Calculated properties

* bare RuAl(110), C atom (bonded to 3 H and C) of intact adsorbed EtNH2, coverage 1.00 per nm²: RPBE ΔSCF on r2SCAN+rVV10 geometries (remark: its lab check passed, but had no case like this) EB(C 1s) (EF = 0, calibrated to one experimental line) 284.92 eV
* clean InAs(110) surface, reaction Bi(CH3)3(g) → Bi(CH3)2* + CH3* (dissociative adsorption; Bi(CH3)2 goes to the As atom and CH3 to the In atom) at two bonded surface atoms (bare In and bare As), cell cross-section 1.57 nm² parallel to the surface: r2SCAN+rVV10 (remark: not checked against measurements) adsorption energy before reaction (negative if bound) -0.84 eV, E_rxn (product vs. separated reactants) -1.22 eV
* silicon (No. 227), gold replacing silicon at the Shockley partial of 90° character, Burgers vector 1/6⟨112⟩, line along ⟨110⟩, glide plane (111), core structure: glide set, with the single-period reconstruction, one defect per 15.4 Å of line: r2SCAN nearest-neighbor distance of Au at the dislocation core, charge state 0 2.39 Å, Löwdin atomic charge of Au at the dislocation core (defect charge state 0) 0.69 e, Hirshfeld-projected atomic moment of gold at the dislocation core for defect charge 0 0.15 μ_B, core-centre distance of the minimum-energy site, charge 0 1.2 Å, excess Voronoi cell volume in the defect-free core at its preferred segregation site (charge state 0) -1.2 %
* substitutional Ti on W sites at the WSi2(110)/TiN(111) interface (tetragonal WSi2, N-terminated TiN), substitution at the most compressed W site, coverage one solute per 0.71 nm², 4 and 9 surface cells matched, relative rotation 0.2°, TiN strained 1.2% and 0.4%: r2SCAN (remark: not checked against measurements; an idealized interface, with no sites tried inside the TiN) segregation energy E_seg (zero: solute substituting in bulk WSi2, negative: bound) -2.30 eV
* gaseous Al(N(CH3)2)2(CH3), partial pressure 10 Pa in 100 Pa of N2: unimolecular rate theory on CCSD(T)//PBE0-D3(BJ) (remark: the same calculation in ωB97M-V missed its lab check on main-group rates) log10(k_tot/s⁻¹) for one-step unimolecular decomposition at 400 °C -0.7
* CH4 adsorbed on chlorinated α-Al2O3(0001), with 5.1 terminal Cl and 5.1 bridging OH per nm², coverage 0.73 per nm², intact: rev-vdW-DF2//r2SCAN+rVV10 (remark: not checked against measurements) Ead (negative values indicate attraction to the surface) -0.08 eV
* Al3Cu2 (No. 164), freestanding [2-1-10]-oriented nanowire, 0.56 nm in diameter,, 7 atoms/cell, cell formula Al4Cu3: PBEsol on rescaled r2SCAN geometries (remark: this method missed its lab check on elements' work functions) Φ 4.27 eV
* Ga3AlP4 (P-43m), interstitial Zn, an ordered alloy: DD-RSH-CAM (remark: a further charge may be stable; a lower state may be missing; the guest may have taken a host atom's site; this method missed its lab check) minimum stable charge q_min 0.00 e
* the reaction (Cp)* → cyclo[CCHCHCHCH]* + H* on Si-terminated MnP-type RhSi(011) (axes b < a < c) precovered with 12.6 Si per nm², 1.58 nm² cell: optB88-vdW//rev-vdW-DF2 (remark: the same calculation in rev-vdW-DF2 missed its lab check on clean surfaces' barriers; the surface itself rearranges; the barrier may be too high, as the path starts above the reactants' lowest state; the search may have missed a lower arrangement of the layer) ETS − EIS, with the adsorbed reactant as initial state 1.24 eV, activation barrier for the back reaction starting from separately adsorbed products 1.44 eV
* 4H-SiC (P63mc) with Mg on 2.78% of the Si sites (1.3×10²¹ cm⁻³), periodic array of neutral dopants, site beside 4 C (quasi-cubic), at the undoped r2SCAN lattice, site symmetry 3m, no spin-orbit coupling: HSE06 on r2SCAN geometries (remark: not checked against measurements; another form is close in energy, and other methods may prefer it; the valence band edge is ill-defined) calculated mean energy of the third-lowest minority-spin impurity band in the gap (above the valence band edge) 1.12 eV, calculated bottom of the third-lowest minority-spin impurity band in the gap (above the valence band edge) 1.09 eV, calculated top of the third-lowest minority-spin impurity band in the gap (above the valence band edge) 1.21 eV, filling of the third-lowest minority-spin impurity band in the gap 0.0 %, share on Mg of the third-lowest minority-spin impurity band in the gap 6 %, share on Mg's neighbors of the third-lowest minority-spin impurity band in the gap 48 %
* fluorinated rutile SnO2 (110) facet with 9.3 × 10¹⁴ F atoms/cm², top Sn atom (originally bonded to 5 O and 1 F) carrying 1 NMe2 (the surface has 1 F fewer), simulation cell with a 1.29 nm² cross-section parallel to the surface: r2SCAN+rVV10 (remark: a ligand is more a radical than an anion; electrons also move or pair; its electronic state is in doubt; sensitive to the slab's thickness) Bader charge of the Sn atom 2.55 e, total ligand charge by Bader partitioning 0.22 e, outward atomic displacement of Sn -0.01 Å, shortest Sn–surface bond length 2.06 Å, number of unbroken bonds between the Sn atom and the surface 5
* sinoite (disilicon dinitride oxide), Cr-on-Si substitution (Cr_Si), q = -2, S = 2, approximate C1 symmetry: r2SCAN on HSE06 geometries N↑ − N↓ summed over all Cr atoms 3.56 electrons, N↑ − N↓ summed over all N atoms 0.20 electrons, N↑ − N↓ summed over all O atoms 0.12 electrons, N↑ − N↓ summed over all Si atoms 0.12 electrons
* chd adsorbed on Rh(111) precovered with 3.0 CH2CHCH2 per nm², 1.01 nm² cell, chd: 1,3-cyclohexadiene: RPBE//rev-vdW-DF2 (remark: the same calculation in rev-vdW-DF2 missed its lab check on clean surfaces; the layer rearranges into a higher form than its reference, and a lower one may exist) adsorption energy, with more negative values meaning stronger binding 1.37 eV, change in adsorption energy relative to the clean surface (positive = weaker binding) 2.07 eV
* Ta (Im-3m), Au on Ta's site at the 1/2⟨111⟩ 71° mixed dislocation, Burgers vector 1/2⟨111⟩, line along ⟨111⟩, glide plane (110), one defect per 8.5 Å of line: PBEsol dNN(Au) in the bulk 2.86 Å, net charge on the gold atom from Löwdin population analysis, in the bulk 0.71 e
* 2H-WS2:F (P63/mmc, [F] = 3.7×10²⁰ cm⁻³, 1% of S sites), bulk layered, fixed cell of the undoped crystal (r2SCAN+rVV10), periodic neutral dopants, mirror-only m site, SOC excluded: LAK on r2SCAN+rVV10 geometries (remark: not checked against measurements; another form is close in energy, and other methods may prefer it) calculated average majority-spin in-gap impurity band energy relative to the VBM 0.14 eV, calculated minimum energy E_min of the impurity-derived majority-spin gap states (vs. VBM) 0.14 eV, calculated in-gap IB maximum, E_max − Ev (majority spin) 0.15 eV, filling fraction of the dopant-induced majority-spin band in the gap 100 %, F site-projected character of the majority-spin impurity band (IB) within the bandgap 6 %, contribution from the neighbours of F to the impurity band in the band gap (majority spin) 61 %
* cubic gallium antimonide, Sb-on-Ga antisite defect (Sb_Ga), ground-state structure at each charge state q: HSE06 (remark: not checked against measurements) (+/0) CTL above the VBM 0.63 eV, dε(+1/0)/dP, referenced to the VBM 18 meV/GPa, d[EC − ε(+1/0)]/dP 135 meV/GPa
* hexagonal La2O3 (P-3m1), N on O's site next to N on O's site, charge +1, spin 1/2, on the O site with 6 La at a mean 2.73 Å and the O site with 4 La at a mean 2.39 Å, about Cs symmetry, nucleus: La with 2 N at 2.34 to 2.70 Å and 5 O at 2.35 to 3.01 Å, 2.7 Å from the atom with the most spin, mean of 2 alike: PBEsol on HSE06 geometries (remark: this charge is never the stable one; the isotropic part lacks core polarization) ¹³⁹La isotropic hyperfine coupling constant 0.14 MHz, anisotropic HF constant b of ¹³⁹La (defined by A∥ = a + 2b) 5.55 MHz
* amorphous In-Ga-Zn oxide (In:Ga:Zn = 1:1:4), O atom (bonded to 1 Ga and 3 Zn at 1.86 to 2.05 Å), defect-free, quenched sample 5: LAK on r2SCAN geometries (remark: such values missed their lab check; a learned potential made the glass) C_Q (e²qQ/h) of ¹⁷O -2.32 MHz
* scandium trialuminide (No. 221), ordered fcc (L1_2), tensile axis ∥ [210], σij = 0 except for the axial component: PBEsol (remark: the same calculation in r2SCAN missed its lab check) theoretical tensile strength, taken at the first true-stress peak 11.4 GPa
* niobium metal (No. 229), suspended (110)-oriented film, 1.17 nm in thickness,, thickness: 5 atomic layers, adsorbate: O (ordered, top side only), coverage: 6.4 atoms/nm²: RPBE on rescaled r2SCAN geometries N(EF) per atom of the conductor 1.38 states/(eV atom)
* amorphous InGaZnO4, Zn atom (neighbours O at 1.93, 2.01 and 2.06 Å; H at 1.89 Å; nearest metal In at 2.79 Å; 1.77 Å from the defect) at an O vacancy holding one H (charge 0; as H on metal; the missing O was bonded to 3 In and 1 Zn; nearest metals Zn at 1.8 Å, In at 1.9 Å, In at 2.3 Å, In at 2.3 Å and Ga at 3.5 Å): LAK on r2SCAN geometries (remark: not checked against measurements; a learned potential made the glass; it may ionize in a larger cell; the isotropic part lacks core polarization; this form is never the stable one in HSE06) isotropic HFCC of ⁶⁷Zn 106 MHz, smallest-magnitude principal component of the zinc-67 hyperfine interaction 99.0 MHz, zinc-67 principal hyperfine parameter A of intermediate magnitude 102 MHz, principal ⁶⁷Zn hyperfine coupling constant of largest magnitude 118 MHz
* Ir_i in amorphous Si4O5N2, Fermi level at the middle of the band gap: HSE06 on r2SCAN geometries (remark: not checked against measurements; a learned potential made the glass) thermodynamically stable charge state 0.00 e
* a-InGaO (In:Ga = 1:5), O atom (bonded to 2 In and 1 Ga; 3.34 Å from the defect) at an O vacancy holding one H (charge +1; as H on metal; the missing O was bonded to 1 In and 2 Ga; nearest metals Ga at 1.9 Å, Ga at 2.1 Å, In at 2.2 Å, Ga at 3.6 Å and Ga at 3.6 Å): LAK on r2SCAN geometries (remark: such values missed their lab check; a learned potential made the glass) C_Q (e²qQ/h) of ¹⁷O 5.85 MHz
* bare wurtzite ZnO(10-10), ordered monolayer of the phosphonic acid C11H23O3P (R-PO(OH)2 → RPO3H* + H*, R = undec-10-enyl, H* on a surface anion): optB88-vdW on rev-vdW-DF2 geometries (remark: this kind of calculation missed its lab check; at one density or more, a proton has passed between the heads, so the equation gives their average form; at one density or more, protons moved, so the layer isn't quite the equation's product) most stable coverage by energy per molecule (among 2.39, 2.98 and 3.98) 2.98 molecules/nm²